1. gas-phase reaction Pd(acac)2 + HF → PdF(acac) + Hacac, acac: acetylacetonato: r²SCAN-D4//PBE0-D3(BJ) (remark: not checked against measurements; the saddle lies below the separated products; the barrier from the reactants' complex may be much higher) single-step enthalpy barrier at 298 K from separated reactants 56.9 kJ/mol
2. the gas-phase reaction SiH2(NHtBu)2 → SiH(NHtBu) + tBuNH2: CCSD(T)//PBE0-D3(BJ) (remark: not checked against measurements) single-step enthalpy barrier at 298 K 292.4 kJ/mol
3. gas-phase reaction BEt3 + HF → BEt2F + C2H6: ωB97M(2)//PBE0-D3(BJ) (remark: not checked against measurements; the barrier from the reactants' complex may be much higher) single-step enthalpy barrier at 298 K from separated reactants 77.2 kJ/mol
4. gas-phase reaction Al(N(CH3)2)(C2H5)2 → AlH(N(CH3)2)(C2H5) + C2H4: r²SCAN-D4//PBE0-D3(BJ) (remark: the same calculation in ωB97M-V missed its lab check on main-group barriers) single-step activation enthalpy at 298 K 142.1 kJ/mol
5. gas-phase reaction Zn(NMe2)2 → ZnH(NMe2) + MeN=CH2: ωB97M(2)//PBE0-D3(BJ) (remark: not checked against measurements) single-step enthalpy barrier at 298 K 179.6 kJ/mol
6. the gas-phase reaction RhF3 + SiH4 → RhHF2 + SiH3F: r²SCAN-D4//ωB97M-V (remark: not checked against measurements; the reactants first form a complex; oxidative addition wasn't searched) single-step enthalpy barrier at 298 K from separated reactants -62.5 kJ/mol
7. gas-phase protolytic ligand exchange between TaF<sub>5</sub> and HN(CH<sub>3</sub>)<sub>2</sub> forming Ta(N(CH<sub>3</sub>)<sub>2</sub>)F<sub>4</sub> and HF: PBE0-D3(BJ)//ωB97X-D3(BJ) (remark: the same calculation in ωB97M-V missed its lab check on activation energies; the saddle lies below the separated products) activation enthalpy ΔH‡ at 298 K for the singlet pathway from isolated reactants 40.7 kJ/mol
8. the gas-phase reaction Al(CH3)2Cp → Al(cyclo[CCHCHCHCH])(CH3) + CH4: r²SCAN-D4//PBE0-D3(BJ) (remark: the same calculation in ωB97M-V missed its lab check on main-group barriers) single-step activation enthalpy at 298 K 258.4 kJ/mol
9. gas-phase oxidative addition MoCp(CO)(NO) + NH3 → MoH(NH2)Cp(CO)(NO): r²SCAN-D4//ωB97X-D3(BJ) (ωB97X-V for some structures) (remark: the same calculation in ωB97M-V missed its lab check on activation energies) activation enthalpy ΔH‡ at 298 K for the singlet pathway from isolated reactants -15.7 kJ/mol
10. gas-phase reaction CoCp2 → Co + [CH]1[CH][CH][CH]([CH]2[CH][CH][CH][CH]2)[CH]1: PBE0-D3(BJ) (remark: the same calculation in ωB97M-V missed its lab check on main-group barriers; the saddle lies below the separated products; a ground state's spin is unsure; a bond opens before this saddle, over an unknown barrier; the products need a change of spin) single-step activation enthalpy at 298 K 271.8 kJ/mol, ΔS‡ at 298 K and 1 bar for one step -2 J/(mol K)
11. the gas-phase reaction ZrCp2Me2 + H2O → ZrCp2Me(OH) + CH4: PBE0-D3(BJ) (remark: not checked against measurements; the barrier from the reactants' complex may be much higher) single-step enthalpy barrier at 298 K from separated reactants 17.8 kJ/mol, activation entropy ΔS‡ at 298 K and 1 bar, elementary step, referenced to the isolated reactants -169 J/(mol K)
12. gas-phase proton-transfer reaction WF<sub>6</sub> + H<sub>2</sub>O<sub>2</sub> → W(OOH)F<sub>5</sub> + HF: CCSD(T)//ωB97X-D3(BJ) (remark: the same calculation in ωB97M-V missed its lab check on activation energies; its basis overbinds saddles with such heavy atoms, so the barrier is probably too low) activation enthalpy ΔH‡ at 298 K for the singlet pathway from isolated reactants 72.2 kJ/mol
13. gas-phase reaction Mo(CH2CHCH2)4 → Mo(CH2CHCH2)2 + CH2CHCH2CH2CHCH2: r²SCAN-D4//PBE0-D3(BJ) (remark: the same calculation in ωB97M-V missed its lab check on main-group barriers; the saddle lies below the separated products; the products need a change of spin) single-step activation enthalpy at 298 K 128.0 kJ/mol
14. gas-phase oxidative addition Ir(EtCp)(CO) + H2 → IrH2(EtCp)(CO): r²SCAN-D4//ωB97X-D3(BJ) (remark: the same calculation in ωB97M-V missed its lab check on activation energies; strong spin-orbit coupling is left out) 298 K activation enthalpy for the triplet channel measured from the separated-reactant asymptote 39.9 kJ/mol
15. gas-phase reaction Si(CH3)3(N(CH3)2) + cyclo[NHSiH2NHSiH2] → Si(CH3)3(NHSiH2NHSiH2N(CH3)2), second reactant: a molecular model of a silazane ring of two Si; surface modeled: silicon nitride: r²SCAN-D4//ωB97X-D3(BJ) (remark: not checked against measurements; a structure keeps a stray imaginary mode) activation enthalpy ΔH‡ at 298 K for the singlet pathway from isolated reactants 40.9 kJ/mol
16. gas-phase reaction Zr(OiPr)4 + NH3 → Zr(NH2)(OiPr)3 + iPrOH: PBE0-D3(BJ) (remark: not checked against measurements; the saddle lies below the separated products; the barrier from the reactants' complex may be much higher) single-step enthalpy barrier at 298 K from separated reactants 32.8 kJ/mol, activation entropy ΔS‡ at 298 K and 1 bar, elementary step, referenced to the isolated reactants -184 J/(mol K)
17. gas-phase reaction MoOCl3 + NH3 → MoOCl2(NH2) + HCl: PBE0-D3(BJ) (remark: not checked against measurements; the saddle lies below the separated products; the barrier from the reactants' complex may be much higher) single-step enthalpy barrier at 298 K from separated reactants 33.2 kJ/mol, activation entropy ΔS‡ at 298 K and 1 bar, elementary step, referenced to the isolated reactants -154 J/(mol K)
18. gas-phase reaction Ru(Me-amd)2(CO)2 + H2 → RuH(Me-amd)(CO)2 + HMe-amd, Me-amd: N,N'-dimethylacetamidinato: PBE0-D3(BJ) (remark: not checked against measurements; oxidative addition wasn't searched) single-step enthalpy barrier at 298 K from separated reactants 92.6 kJ/mol, activation entropy ΔS‡ at 298 K and 1 bar, elementary step, referenced to the isolated reactants -121 J/(mol K)
19. gas-phase conversion of WO<sub>2</sub>Cl<sub>2</sub> to WO<sub>2</sub>(SiH<sub>3</sub>)Cl via silylation by SiH<sub>4</sub> with release of HCl: CCSD(T)//ωB97X-D3(BJ) (remark: not checked against measurements; its basis overbinds saddles with such heavy atoms, so the barrier is probably too low) activation enthalpy ΔH‡ at 298 K for the singlet pathway from isolated reactants 167.8 kJ/mol
20. the gas-phase reaction PH2(NMe2) → PH + HNMe2: PBE0-D3(BJ) (remark: not checked against measurements; the saddle lies below the separated products; the products need a change of spin) single-step enthalpy barrier at 298 K 205.3 kJ/mol, Δ‡S (one step, 298 K, 1 bar) -5 J/(mol K)
21. the gas-phase reaction AsH3 + H2O → AsH2(OH) + H2: r²SCAN-D4//PBE0-D3(BJ) (remark: not checked against measurements; the barrier from the reactants' complex may be much higher) single-step enthalpy barrier at 298 K from separated reactants 227.1 kJ/mol
22. gas-phase reaction B(tBu)3 → BH(tBu)2 + Me2C=CH2: CCSD(T)//PBE0-D3(BJ) (remark: the same calculation in ωB97M-V missed its lab check) single-step enthalpy barrier at 298 K 127.9 kJ/mol
23. gas-phase conversion of GeCl<sub>4</sub> to GeCl<sub>3</sub>SiH<sub>3</sub> via silylation by Si<sub>2</sub>H<sub>6</sub> with release of SiH<sub>3</sub>Cl: CCSD(T)//ωB97X-D3(BJ) (remark: not checked against measurements; its basis overbinds saddles with such heavy atoms, so the barrier is probably too low) activation enthalpy ΔH‡ at 298 K for the singlet pathway from isolated reactants 236.1 kJ/mol
24. gas-phase reaction La(NEtMe)3 → LaH(NEtMe)2 + MeN=CHMe: r²SCAN-D4//PBE0-D3(BJ) (remark: not checked against measurements; the saddle lies below the separated products) single-step enthalpy barrier at 298 K 89.5 kJ/mol